Simulation summary

Ir5NbZr6 (#65) by r2SCAN → zirconium 4d occupation number per atom 3.0, Zr 4d-band center vs. E_F (occupied states) -3.02 eV, niobium 4d occupation number per atom 4.6, Nb 4d-band center vs. E_F (occupied states) -1.46 eV, iridium 5d occupation number per atom 8.0, Ir 5d-band center vs. E_F (occupied states) -3.42 eV